r²SCAN on r²SCAN+rVV10 geometries predicts that a C atom (in C6H18HfN3; bonded to 3 H and N; C-N 1.45 Å; one of 2 alike) of the adsorbed product of the step Hf(NMe2)3* → Hf(NMe2)2* + NMe2* (earlier: Hf(NMe2)4 dissociates at its bond to NMe2) on bare Ge(100), with buckled dimers (p(2×2)) (coverage 0.78 per nm²) (remark: the product may have lower forms) has a Bader charge on C in the ground state of 0.36 e, a C Bader charge (core-hole state, incl. hole charge) of -0.79 e, an extra electrons in the adsorbate's Bader volumes with the core hole relative to the ground state (overestimate of charge transfer) of 0.26 and a max–min spread in initial-state C 1s chemical shifts among like atoms of 0.23 eV.
r²SCAN on r²SCAN+rVV10 geometries gives a C atom (bonded to 3 H and O; one of 4 alike) of intact adsorbed Ge(OMe)4 on bare Cu(111) (coverage 1.14 per nm²) (remark: at best metastable, as a reacted form is lower; the hole is probably overscreened in this small cell; a charge-transfer final state, so the main line may lie higher) a C Bader charge (core-hole state, incl. hole charge) of -0.57 e and an extra electrons in the adsorbate's Bader volumes with the core hole relative to the ground state (overestimate of charge transfer) of 0.63.